Computed values

| formula | symmetry | system | theory | remark | result |
|---|---|---|---|---|---|
| MgAg4Al2 | R-3m | - | WC | - | D(E) averaged from about 0.2 eV below to about 0.2 eV above EF 0.280 states/eV per atom |
| OsAcRb₂O₆ | Fm-3m, No. 225 | (110) surface plane, film thickness 9.2 Å | HSE06 | - | D(E) averaged from about 0.2 eV below to about 0.2 eV above EF 0.319 states/eV per atom |
| RuYSb₂ | P4/nmm, No. 129 | (101) surface plane, film thickness 11.8 Å | SOGGA | - | D(E) averaged from about 0.2 eV below to about 0.2 eV above EF 0.447 states/eV per atom |
| Mo₃TaTi | Fmm2, No. 42 | (010) surface plane, film thickness 9.1 Å | PBEsol | - | D(E) averaged from about 0.2 eV below to about 0.2 eV above EF 1.011 states/eV per atom |
| Cu₂LuSi₂ | I4/mmm, No. 139 | - | rev-vdW-DF2 | - | D(E) averaged from about 0.2 eV below to about 0.2 eV above EF 0.207 states/eV per atom |
| InCoIrSc | F-43m, No. 216 | (110) surface plane, film thickness 4.4 Å | r2SCAN+SOC | doubtful | D(E) averaged from about 0.2 eV below to about 0.2 eV above EF 0.609 states/eV per atom |
| Ni₃PdGeSi | P3m1, No. 156 | (11-20) surface plane, film thickness 7.9 Å | HSE06 | - | D(E) averaged from about 0.2 eV below to about 0.2 eV above EF 0.408 states/eV per atom |
| NbPd | P4/mmm | (110) surface, 9.8 Å film | TASK | - | D(E) averaged from about 0.2 eV below to about 0.2 eV above EF 0.868 states/eV per atom |
| TiPd8 | I4/mmm | - | MS-PBEl | - | D(E) averaged from about 0.2 eV below to about 0.2 eV above EF 0.976 states/eV per atom |
| Pd₂Nb | I4/mmm, No. 139 | (100) surface plane, film thickness 10.0 Å | mBEEF | - | D(E) averaged from about 0.2 eV below to about 0.2 eV above EF 1.015 states/eV per atom |
| Nb₂ScO₆ | P2₁/c, No. 14 | (010) surface plane, film thickness 7.1 Å | r2SCAN | - | D(E) averaged from about 0.2 eV below to about 0.2 eV above EF 0.175 states/eV per atom |
| Co₂Rh | P4/nmm, No. 129 | (001) surface plane, film thickness 10.4 Å | optPBE-vdW | - | D(E) averaged from about 0.2 eV below to about 0.2 eV above EF 1.539 states/eV per atom; degree of spin polarisation around EF -36.93 %; largest on-site spin moment 1.732 Bohr magnetons |
| NbLa₂MgO₆ | R-3, No. 148 | - | PBEsol | - | D(E) averaged from about 0.2 eV below to about 0.2 eV above EF 0.485 states/eV per atom; polycrystalline shear modulus in the Voigt-Reuss-Hill approximation 50.00 GPa; Hill-averaged Young's modulus 135.7 GPa; C11 268.9 GPa; C12 132.9 GPa; C13 98.60 GPa |
| Cu₂NiLa | R3m, No. 160 | - | HSE06 | - | D(E) averaged from about 0.2 eV below to about 0.2 eV above EF 0.427 states/eV per atom; ⟨vF⟩ 4.523 10⁵ m/s |
| InCu₂Pd₈ | C2/m, No. 12 | (001) surface plane, film thickness 11.8 Å | HSEsol | - | D(E) averaged from about 0.2 eV below to about 0.2 eV above EF 0.453 states/eV per atom |
| WIr3Co2 | C2/m | (110) surface, 10.1 Å film | EV93 | - | D(E) averaged from about 0.2 eV below to about 0.2 eV above EF 1.170 states/eV per atom; degree of spin polarisation around EF -31.68 %; largest on-site spin moment 1.961 Bohr magnetons |
| PdV₄ | Fmmm, No. 69 | (010) surface plane, film thickness 4.2 Å | r2SCAN | - | D(E) averaged from about 0.2 eV below to about 0.2 eV above EF 1.091 states/eV per atom |
| Sc₂Te | - | film, in (100) orientation,, thickness ≈ 8 Å, Al substituted for the outermost Sc | r2SCAN | - | D(E) averaged from about 0.2 eV below to about 0.2 eV above EF 1.019 states/eV per atom |
| AuRuLa₄ | C2/c, No. 15 | (010) surface plane, film thickness 12.7 Å | vdW-DF2 | - | D(E) averaged from about 0.2 eV below to about 0.2 eV above EF 1.193 states/eV per atom |
| Pd₆BBi₂ | Fm-3m, No. 225 | (111) surface plane, film thickness 4.8 Å | r2SCAN | doubtful | D(E) averaged from about 0.2 eV below to about 0.2 eV above EF 0.632 states/eV per atom |
| MoW₄Nb | Amm2, No. 38 | - | r2SCAN+SOC | - | D(E) averaged from about 0.2 eV below to about 0.2 eV above EF 0.391 states/eV per atom |
| Ga₂Pt₄Sr | P4₂/mnm, No. 136 | (001) surface plane, film thickness 4.0 Å | r2SCAN | - | D(E) averaged from about 0.2 eV below to about 0.2 eV above EF 0.536 states/eV per atom |
| IrNiCu2 | P4mm | (110) surface, 3.7 Å film | MGGAC | - | D(E) averaged from about 0.2 eV below to about 0.2 eV above EF 0.736 states/eV per atom; degree of spin polarisation around EF -36.34 %; largest on-site spin moment 1.029 Bohr magnetons |
| PdRhTi₄ | P4/mmm, No. 123 | (101) surface plane, film thickness 11.6 Å | r2SCAN | - | D(E) averaged from about 0.2 eV below to about 0.2 eV above EF 0.786 states/eV per atom |